Simulation summary

r2SCAN predicts that an O atom (bonded to 1 In and 2 Ga; 3.10 Å from the defect) at an O vacancy holding one H (charge +1; as H on metal; the missing O was bonded to 3 In and 1 Zn; nearest metals Zn at 2.0 Å, In at 2.0 Å, In at 2.7 Å, In at 3.1 Å and Ga at 3.3 Å) in amorphous InGaZnO4 (cooled at 3 K/ps) (remark: not checked against measurements; a learned potential made the glass; without the cell's charged background, about 0.2 eV higher per unit of positive charge; with the core hole its sign may differ) has an O 1s binding energy shift in the initial-state approximation, relative to the O mean in the pristine film of 0.22 eV and a ΔE_B(O 1s, initial state) with respect to the same site in the defect-free cell of 0.02 eV.